crystal, system, method, remark, result
"amorphous mixed oxide of indium, gallium and zinc in the atomic proportions 1:1:2", "O atom (bonded to 1 Ga and 2 Zn; 2.58 Å from the defect) at an O vacancy holding one H (charge -1; as H on metal; the missing O was bonded to 1 In and 3 Zn; nearest metals Zn at 1.7 Å, In at 1.8 Å, Zn at 2.2 Å, Zn at 2.5 Å and Zn at 3.5 Å)", r2SCAN, "such values missed their lab check; a learned potential made the glass; it may ionize in a larger cell; metals trap two of the electrons, and in HSE06 such forms are almost never as stable as charge +1", ¹⁷O quadrupole coupling constant (C_Q) 4.83 MHz; η_Q 0.67
amorphous oxide of Ga and Zn in the atomic ratio 1:2, "O atom (bonded to 1 Ga and 3 Zn; 3.25 Å from the defect) at an O vacancy (charge 0; the missing O was bonded to 3 Ga; nearest metals Ga at 1.4 Å, Ga at 1.7 Å, Ga at 2.4 Å, Zn at 3.4 Å and Zn at 3.7 Å)", LAK on r²SCAN geometries, such values missed their lab check; a learned potential made the glass; includes a lasting rearrangement of the glass, ¹⁷O quadrupole coupling constant (C_Q) -1.98 MHz
amorphous oxide of In and Zn in the atomic ratio 2:1, "O atom (bonded to 2 In and 1 Zn; 3.32 Å from the defect) at an O vacancy with one H 2.7 Å away (charge -1; as H on metal; the missing O was bonded to 3 In and 1 Zn; the metals nearest to the vacant site are In at 1.5 Å, In at 2.1 Å, Zn at 2.2 Å, In at 2.4 Å and In at 3.7 Å)", r2SCAN, "such values missed their lab check; a learned potential made the glass; it may ionize in a larger cell; metals trap two of the electrons, and in HSE06 such forms are almost never as stable as charge +1", ¹⁷O quadrupole coupling constant (C_Q) 5.15 MHz; η_Q 0.46
"amorphous mixed oxide of indium, gallium and zinc in the atomic proportions 4:2:3", "O atom (bonded to 2 In and 2 Ga; 3.68 Å from the defect) at an O vacancy with one H 3.5 Å away (charge -1; as H on metal; the missing O was bonded to 3 In and 1 Zn; the metals nearest to the vacant site are In at 1.9 Å, In at 2.2 Å, In at 2.2 Å, In at 2.4 Å and Zn at 2.9 Å)", LAK on r²SCAN geometries, "such values missed their lab check; a learned potential made the glass; it may ionize in a larger cell; metals trap two of the electrons, and in HSE06 such forms are almost never as stable as charge +1", ¹⁷O quadrupole coupling constant (C_Q) 1.59 MHz
amorphous oxide of In and Ga in the atomic ratio 2:1, "O atom (bonded to 2 In and 1 Ga; 2.99 Å from the defect) at an O vacancy holding one H (charge -1; as H on metal; the missing O was bonded to 4 In; nearest metals In at 2.1 Å, In at 2.2 Å, In at 2.3 Å, In at 2.4 Å and Ga at 2.7 Å)", r2SCAN, "such values missed their lab check; a learned potential made the glass; it may ionize in a larger cell; metals trap two of the electrons, and in HSE06 such forms are almost never as stable as charge +1", ¹⁷O quadrupole coupling constant (C_Q) 4.66 MHz; η_Q 0.85
"amorphous mixed oxide of indium, gallium and zinc in the atomic proportions 4:1:1", "O atom (bonded to 4 In; 3.96 Å from the defect) at interstitial H (charge -1; as a hydroxyl; nearest metals In at 2.6 Å, In at 2.7 Å, In at 2.7 Å, In at 2.7 Å and In at 2.7 Å)", HSE06 on r²SCAN geometries, "such values missed their lab check; a learned potential made the glass; the structure isn't a minimum in HSE06; it may ionize in a larger cell; metals trap two of the electrons, and in HSE06 such forms are almost never as stable as charge +1; the sign means little, as η is near 1", ¹⁷O quadrupole coupling constant (C_Q) 3.04 MHz
"amorphous mixed oxide of indium, gallium and zinc in the atomic proportions 10:1:1", "O atom (bonded to 4 In at 2.10 to 2.28 Å), defect-free, quenched sample 7", HSE06 on r²SCAN geometries, such values missed their lab check; a learned potential made the glass, ¹⁷O quadrupole coupling constant (C_Q) 1.79 MHz
amorphous In-Ga-Zn oxide (In:Ga:Zn = 3:1:1), "O atom (bonded to 3 In; 3.78 Å from the defect) at an O vacancy (charge 0; the missing O was bonded to 2 In and 2 Zn; nearest metals Zn at 1.4 Å, Zn at 1.5 Å, In at 2.4 Å, In at 2.6 Å and Zn at 3.6 Å)", LAK on r²SCAN geometries, such values missed their lab check; a learned potential made the glass, ¹⁷O quadrupole coupling constant (C_Q) 5.72 MHz
amorphous oxide of In and Zn in the atomic ratio 1:5, "O atom (bonded to 2 In and 2 Zn; 2.68 Å from the defect) at an O vacancy holding two H (charge 0; as two H on metals; the missing O was bonded to 2 In and 2 Zn; nearest metals Zn at 1.9 Å, In at 2.2 Å, In at 2.5 Å, Zn at 2.7 Å and Zn at 3.6 Å)", HSE06 on r²SCAN geometries, such values missed their lab check; a learned potential made the glass, ¹⁷O quadrupole coupling constant (C_Q) 3.43 MHz
amorphous In-Ga oxide (In:Ga = 1:1), "O atom (bonded to 2 In and 2 Ga; 2.75 Å from the defect) at an O vacancy holding two H (charge +2; as one H on metal and a hydroxyl; the missing O was bonded to 2 In and 1 Ga; nearest metals Ga at 1.8 Å, In at 2.3 Å, In at 2.9 Å, In at 3.7 Å and Ga at 3.7 Å)", r2SCAN, such values missed their lab check; a learned potential made the glass, ¹⁷O quadrupole coupling constant (C_Q) -3.06 MHz; η_Q 0.75
amorphous In-Ga-Zn oxide (In:Ga:Zn = 2:1:2), "O atom (bonded to 2 In, 1 Ga and 1 Zn; 3.40 Å from the defect) at interstitial H (charge -1; as a hydroxyl; nearest metals In at 2.6 Å, Zn at 2.6 Å, Zn at 2.6 Å, In at 2.7 Å and In at 2.8 Å)", LAK on r²SCAN geometries, "such values missed their lab check; a learned potential made the glass; it may ionize in a larger cell; metals trap two of the electrons, and in HSE06 such forms are almost never as stable as charge +1", ¹⁷O quadrupole coupling constant (C_Q) 1.43 MHz
amorphous oxide of Ga and Zn in the atomic ratio 1:5, "O atom (bonded to 1 Ga and 3 Zn; 2.95 Å from the defect) at an O vacancy (charge 0; the missing O was bonded to 4 Zn; nearest metals Zn at 1.5 Å, Zn at 1.8 Å, Zn at 1.9 Å, Zn at 2.5 Å and Zn at 3.3 Å)", r2SCAN, such values missed their lab check; a learned potential made the glass, ¹⁷O quadrupole coupling constant (C_Q) -2.84 MHz; η_Q 0.49
"amorphous mixed oxide of indium, gallium and zinc in the atomic proportions 3:1:2", "O atom (bonded to 4 In; to 4 In and 1 Zn without the defect; 3.78 Å from the defect) at an O vacancy holding two H (charge +2; as one H on metal and a hydroxyl; the missing O was bonded to 1 In and 2 Zn; nearest metals Zn at 1.9 Å, Zn at 2.0 Å, In at 2.1 Å, In at 3.3 Å and Ga at 3.4 Å)", r2SCAN, such values missed their lab check; a learned potential made the glass, ¹⁷O quadrupole coupling constant (C_Q) -2.36 MHz; η_Q 0.44
"amorphous mixed oxide of indium, gallium and zinc in the atomic proportions 5:1:6", "O atom (bonded to 2 In and 2 Zn; 3.60 Å from the defect) at interstitial H (charge +1; as a hydroxyl; nearest metals Ga at 2.6 Å, In at 2.7 Å, In at 2.8 Å, In at 2.9 Å and Zn at 3.3 Å)", r2SCAN, "such values missed their lab check; a learned potential made the glass; the sign means little, as η is near 1", ¹⁷O quadrupole coupling constant (C_Q) -2.77 MHz; η_Q 0.94
amorphous oxide of In and Zn in the atomic ratio 1:1, "O atom (bonded to 1 In and 2 Zn; to 2 In and 2 Zn without the defect; 3.05 Å from the defect) at an O vacancy (charge +2; the missing O was bonded to 2 In and 2 Zn; nearest metals Zn at 2.1 Å, In at 2.3 Å, Zn at 2.5 Å, In at 3.0 Å and In at 3.6 Å)", HSE06 on r²SCAN geometries, "such values missed their lab check; a learned potential made the glass; includes a lasting rearrangement of the glass; the sign means little, as η is near 1", ¹⁷O quadrupole coupling constant (C_Q) -1.88 MHz
"amorphous mixed oxide of indium, gallium and zinc in the atomic proportions 1:3:6", "O atom (bonded to 1 In and 3 Zn; 2.78 Å from the defect) at an O vacancy holding one H (charge +1; as H on metal; the missing O was bonded to 1 Ga and 3 Zn; nearest metals Ga at 1.8 Å, Zn at 2.0 Å, Zn at 2.3 Å, Zn at 2.8 Å and Ga at 3.4 Å)", HSE06 on r²SCAN geometries, such values missed their lab check; a learned potential made the glass, ¹⁷O quadrupole coupling constant (C_Q) 1.58 MHz
"amorphous mixed oxide of indium, gallium and zinc in the atomic proportions 1:4:1", "O atom (bonded to 1 In and 3 Ga; 3.35 Å from the defect) at an O vacancy (charge 0; the missing O was bonded to 1 In and 2 Ga; nearest metals Ga at 1.8 Å, In at 1.8 Å, Ga at 2.6 Å, Ga at 3.3 Å and Ga at 3.3 Å)", HSE06 on r²SCAN geometries, such values missed their lab check; a learned potential made the glass, ¹⁷O quadrupole coupling constant (C_Q) 2.65 MHz
amorphous In-Zn oxide (In:Zn = 5:1), "O atom (bonded to 3 In and 1 Zn; 3.84 Å from the defect) at an O vacancy holding one H (charge -1; as H on metal; the missing O was bonded to 4 In; nearest metals In at 1.9 Å, In at 2.0 Å, In at 2.3 Å, In at 2.9 Å and Zn at 3.7 Å)", r2SCAN, "such values missed their lab check; a learned potential made the glass; it may ionize in a larger cell; metals trap two of the electrons, and in HSE06 such forms are almost never as stable as charge +1", ¹⁷O quadrupole coupling constant (C_Q) -1.46 MHz; η_Q 0.07
amorphous In-Ga oxide (In:Ga = 1:5), "O atom (bonded to 1 In and 2 Ga; 3.08 Å from the defect) at an O vacancy with two H 4.2 and 7.2 Å away (charge +2; as one H on metal and a hydroxyl; the missing O was bonded to 3 Ga; the metals nearest to the vacant site are Ga at 1.9 Å, Ga at 2.2 Å, Ga at 2.3 Å, Ga at 3.0 Å and Ga at 3.0 Å)", HSE06 on r²SCAN geometries, such values missed their lab check; a learned potential made the glass, ¹⁷O quadrupole coupling constant (C_Q) 6.92 MHz
amorphous InGaZnO4, "O atom (bonded to 2 Ga and 1 Zn; 3.54 Å from the defect) at an O vacancy (charge +2; the missing O was bonded to 3 In; nearest metals In at 2.1 Å, In at 2.2 Å, In at 2.4 Å, Ga at 3.2 Å and In at 3.3 Å)", LAK on r²SCAN geometries, such values missed their lab check; a learned potential made the glass, ¹⁷O quadrupole coupling constant (C_Q) 5.35 MHz
amorphous oxide of In and Zn in the atomic ratio 1:2, "O atom (bonded to 3 In and 1 Zn; 2.26 Å from the defect) at interstitial H (charge +1; as a hydroxyl; nearest metals In at 2.5 Å, In at 2.5 Å, In at 2.6 Å, In at 2.7 Å and In at 3.5 Å)", LAK on r²SCAN geometries, such values missed their lab check; a learned potential made the glass; includes a lasting rearrangement of the glass, ¹⁷O quadrupole coupling constant (C_Q) -2.30 MHz
am-Ga2O3, "O atom (bonded to 3 Ga; 3.83 Å from the defect) at an O vacancy holding one H (charge +1; as H on metal; the missing O was bonded to 3 Ga; nearest metals Ga at 2.0 Å, Ga at 2.0 Å, Ga at 2.2 Å, Ga at 3.1 Å and Ga at 3.3 Å)", HSE06 on r²SCAN geometries, such values missed their lab check; a learned potential made the glass, ¹⁷O quadrupole coupling constant (C_Q) 6.07 MHz
amorphous In-Ga-Zn oxide (In:Ga:Zn = 3:2:1), "O atom (bonded to 1 Ga and 2 Zn; 3.36 Å from the defect) at an O vacancy (charge 0; the missing O was bonded to 1 In and 2 Ga; nearest metals In at 1.7 Å, Ga at 1.8 Å, Ga at 2.6 Å, Ga at 3.1 Å and In at 3.8 Å)", HSE06 on r²SCAN geometries, such values missed their lab check; a learned potential made the glass, ¹⁷O quadrupole coupling constant (C_Q) -4.77 MHz
amorphous oxide of Ga and Zn in the atomic ratio 5:1, "O atom (bonded to 3 Ga; 3.87 Å from the defect) at an O vacancy with one H 4.0 Å away (charge +1; as H on metal; the missing O was bonded to 3 Ga; the metals nearest to the vacant site are Ga at 1.7 Å, Ga at 2.1 Å, Ga at 2.4 Å, Ga at 3.0 Å and Ga at 3.4 Å)", r2SCAN, such values missed their lab check; a learned potential made the glass; includes a lasting rearrangement of the glass, ¹⁷O quadrupole coupling constant (C_Q) 4.85 MHz; η_Q 0.59